DFT results

compound; symmetry; case; method; remark; result
strontium magnesium tantalate; P3̄m1, #164; -; r2SCAN; -; "frequency of the most intense IR-active phonon 233 1/cm; intensity of the strongest infrared line 2961 km/mol; total IR intensity 15479 km/mol; highest infrared-active longitudinal optical mode frequency 880 1/cm"
MoScLaO₆; P312, #149; -; r2SCAN; -; "largest squared electromechanical coupling factor for thickness-shear vibration 4.5 %; maximum e_31,f of a clamped film 1.89 C m⁻²; highest figure of merit for piezoelectric energy harvesting 11.5 GPa"
FeTi2O5; C2/c; at 300 K; r2SCAN+U; -; "lattice contribution to the thermal conductivity along a within one grain of size 100 nm 4.0 W/(m K); intragrain lattice thermal conductivity along b for a grain size of 100 nm 4.5 W/(m K); phonon thermal conductivity in the c direction inside one 100 nm grain 5.2 W/(m K)"
In2HfTeO8; Cmmm; -; r2SCAN; -; ε(0) 20
θ-Al2O3; C2/m; electrons; HSE06 + SOC; -; "absolute Seebeck coefficient S(T = 300 K) at doping level N = 1e+18 cm⁻³ -372 μV K⁻¹; absolute Seebeck coefficient S(T = 300 K) at doping level N = 1e+19 cm⁻³ -184 μV K⁻¹; absolute Seebeck coefficient S(T = 300 K) at doping level N = 1e+20 cm⁻³ -54 μV K⁻¹"
MgSr₂Sb₂; Cmc2₁, #36; -; r2SCAN+rVV10; -; "one-dimensional rms displacement of Sr atoms at 0 K 0.047 angstrom; one-dimensional rms displacement of Mg atoms at 0 K 0.061 angstrom; one-dimensional rms displacement of Sb atoms at 0 K 0.041 angstrom"
GaSrGeH; P3m1, #156; -; r2SCAN; signs depend on the cell's orientation; "EO coefficient r33 -2.01 pm/V; EO coefficient r13 -0.93 pm/V; EO coefficient r51 -0.50 pm/V; EO coefficient r22 0.21 pm/V"
Ti3O5; C2/m; -; r2SCAN+U; -; "percent change in lattice parameter a per 1% change in volume 0.46; Δb/b (%) per 1% ΔV/V 0.16; percentage change in lattice constant c for a volume change of 1% 0.38"
NiZn₂F₆; C2/m, #12; -; r2SCAN+U; "has imaginary modes; without LO-TO splitting"; highest-frequency Γ mode without LO–TO splitting 629 1/cm
Sm3Au3Bi4; I-43d; at 600 K; r2SCAN+rVV10; -; "50% thermal conductivity accumulation frequency at 100 nm grain size 28 1/cm; 90% thermal conductivity accumulation frequency at 100 nm grain size 74 1/cm"
TiZnAs₂O₆; Cm, #8; -; r2SCAN; signs depend on the cell's orientation; "piezoelectric polarisation per unit strain, e11 -0.42 C m⁻²; piezoelectric polarisation per unit strain, e12 0.91 C m⁻²; piezoelectric polarisation per unit strain, e13 -0.02 C m⁻²; piezoelectric polarisation per unit strain, e15 -0.61 C m⁻²; piezoelectric polarisation per unit strain, e24 -0.79 C m⁻²; piezoelectric polarisation per unit strain, e26 0.71 C m⁻²"
SnTe₂Se₆; C2/m, #12; 300 K; r2SCAN+rVV10; -; "median speed of the phonons responsible for heat conduction along the hardest heat-flow direction 1.2 km/s; median phonon lifetime (heat-carrying modes, minimum-κ direction) 37 ps"
Cr₂P₃O₁₁; C2/c, #15; 600 K; r2SCAN+U; -; "50% thermal conductivity accumulation frequency at 100 nm grain size 77 1/cm; 90% thermal conductivity accumulation frequency at 100 nm grain size 256 1/cm"
Ba₅Si₂N₆; P2₁2₁2₁, #19; -; r2SCAN; -; "powder SHG coefficient 5.68 pm/V; maximum SHG coefficient d for parallel pump and harmonic polarizations 7.76 pm/V; nonlinear optical Miller delta δ_M 0.047 pm/V"
Mo₂Cs₃Cl₉; P6₃/mmc, #194; -; r2SCAN+U+rVV10; without LO-TO splitting; highest-frequency Γ mode without LO–TO splitting 340 1/cm
V2SiO4; Pnma; -; HSE06; -; "high-frequency dielectric constant 3.54; refractive index n 1.88; birefringence 0.045; sub-bandgap reflectance 0.094; α_el 8.48 Å³ per formula unit"